Computed values

[r2SCAN] nitinol (I4/mmm): average Bader volume of Ti = 10.3 Å3, average Bader volume of Ni = 16.5 Å3
[r2SCAN] FeRh5Ga2 (I4/mmm): average Bader volume of Fe = 10.4 Å3, average Bader volume of Rh = 15.5 Å3, average Bader volume of Ga = 10.5 Å3
[r2SCAN] CaIr4P3 (P4/mmm): average Bader volume of Ca = 11.8 Å3, average Bader volume of Ir = 17.5 Å3, average Bader volume of P = 13.3 Å3
[r2SCAN+rVV10] CaSb2F8 (C2/m): average Bader volume of Ca = 11.9 Å3, average Bader volume of Sb = 18.0 Å3, average Bader volume of F = 15.2 Å3
[r2SCAN] MgAu4 (I4/m): average Bader volume of Mg = 5.6 Å3, average Bader volume of Au = 20.3 Å3
[r2SCAN] SrMg2Ge2 (I4/mmm): average Bader volume of Sr = 20.7 Å3, average Bader volume of Mg = 7.4 Å3, average Bader volume of Ge = 40.7 Å3
[r2SCAN] Zr4FeCoP2 (Pm): average Bader volume of Zr = 14.7 Å3, average Bader volume of Fe = 18.0 Å3, average Bader volume of Co = 17.6 Å3, average Bader volume of P = 20.4 Å3
[r2SCAN+U+rVV10] KLiFeBr4 (I-4): average Bader volume of K = 22.4 Å3, average Bader volume of Li = 3.8 Å3, average Bader volume of Fe = 15.2 Å3, average Bader volume of Br = 42.9 Å3
[r2SCAN+rVV10] Pu2Br5 (P2_1/m): average Bader volume of Pu = 22.2 Å3, average Bader volume of Br = 34.3 Å3
[r2SCAN+rVV10] Ca12P5N2 (C2/m): average Bader volume of Ca = 17.1 Å3, average Bader volume of P = 47.5 Å3, average Bader volume of N = 22.5 Å3
[r2SCAN+rVV10] AlSBr (C2/m): average Bader volume of Al = 5.3 Å3, average Bader volume of S = 33.7 Å3, average Bader volume of Br = 38.7 Å3
[r2SCAN] Ni2GaAl2 (P-3m1): average Bader volume of Ni = 19.4 Å3, average Bader volume of Ga = 13.8 Å3, average Bader volume of Al = 7.6 Å3
[r2SCAN] Mg16IrAl12 (Cm): average Bader volume of Mg = 7.8 Å3, average Bader volume of Ir = 46.3 Å3, average Bader volume of Al = 32.2 Å3
[r2SCAN] Mg5Ga4Al4 (I4/m): average Bader volume of Mg = 7.7 Å3, average Bader volume of Ga = 36.2 Å3, average Bader volume of Al = 15.0 Å3
[r2SCAN+rVV10] Tl3Cd2PaSe6 (C2/m): average Bader volume of Tl = 29.6 Å3, average Bader volume of Cd = 18.1 Å3, average Bader volume of Pa = 20.0 Å3, average Bader volume of Se = 30.6 Å3
[r2SCAN] Rb2TlScF6 (R-3): average Bader volume of Rb = 27.0 Å3, average Bader volume of Tl = 28.9 Å3, average Bader volume of Sc = 8.1 Å3, average Bader volume of F = 17.0 Å3
[r2SCAN] Sc5BTe4 (I4/m): average Bader volume of Sc = 12.3 Å3, average Bader volume of B = 25.5 Å3, average Bader volume of Te = 37.8 Å3
[r2SCAN] Mg2Pd8In (C2/m): average Bader volume of Mg = 5.5 Å3, average Bader volume of Pd = 18.2 Å3, average Bader volume of In = 14.6 Å3
[r2SCAN] CeAg2UO2Se2 (P4mm): average Bader volume of Ag = 18.8 Å3, average Bader volume of Ce = 18.9 Å3, average Bader volume of U = 19.9 Å3, average Bader volume of O = 12.4 Å3, average Bader volume of Se = 26.6 Å3
[r2SCAN+rVV10] Sr2MgZnBi4 (I-4m2): average Bader volume of Sr = 21.1 Å3, average Bader volume of Mg = 7.4 Å3, average Bader volume of Zn = 21.1 Å3, average Bader volume of Bi = 43.1 Å3
[r2SCAN] TiMoGa6 (P4/mmm): average Bader volume of Ti = 10.8 Å3, average Bader volume of Mo = 17.1 Å3, average Bader volume of Ga = 15.5 Å3
[r2SCAN] Sr2Pt4AgZn3 (P-4m2): average Bader volume of Sr = 17.8 Å3, average Bader volume of Pt = 25.1 Å3, average Bader volume of Ag = 19.4 Å3, average Bader volume of Zn = 14.1 Å3
[r2SCAN+rVV10] Fr3NaBr4 (Cmmm): average Bader volume of Fr = 45.2 Å3, average Bader volume of Na = 11.9 Å3, average Bader volume of Br = 48.8 Å3
[r2SCAN+rVV10] Ag3(CO3)2 (P-1): average Bader volume of Ag = 17.7 Å3, average Bader volume of C = 2.9 Å3, average Bader volume of O = 13.3 Å3
[r2SCAN] Hf4Fe2Ga5 (P2/m): average Bader volume of Hf = 14.8 Å3, average Bader volume of Fe = 15.5 Å3, average Bader volume of Ga = 19.5 Å3
[r2SCAN] Ca3Au5Ga6 (Pmmn): average Bader volume of Ca = 13.5 Å3, average Bader volume of Au = 26.2 Å3, average Bader volume of Ga = 16.9 Å3
[r2SCAN] CeLuCu2O2Te2 (P4mm): average Bader volume of Ce = 18.7 Å3, average Bader volume of Lu = 13.9 Å3, average Bader volume of Cu = 14.2 Å3, average Bader volume of O = 12.9 Å3, average Bader volume of Te = 32.4 Å3
[r2SCAN] Ca2MnPt2 (Immm): average Bader volume of Ca = 14.0 Å3, average Bader volume of Mn = 18.5 Å3, average Bader volume of Pt = 30.5 Å3
[r2SCAN] URuSb2 (P4/nmm): average Bader volume of U = 21.3 Å3, average Bader volume of Ru = 18.3 Å3, average Bader volume of Sb = 26.0 Å3
[r2SCAN+U] Bi2MgFeO6 (R3): average Bader volume of Bi = 17.0 Å3, average Bader volume of Mg = 4.7 Å3, average Bader volume of Fe = 7.8 Å3, average Bader volume of O = 13.2 Å3
[r2SCAN] La5Pt4Au (Immm): average Bader volume of La = 22.1 Å3, average Bader volume of Pt = 33.0 Å3, average Bader volume of Au = 33.9 Å3
[r2SCAN] BaMgTe2O7 (Ama2): average Bader volume of Ba = 24.0 Å3, average Bader volume of Mg = 5.0 Å3, average Bader volume of Te = 13.0 Å3, average Bader volume of O = 14.4 Å3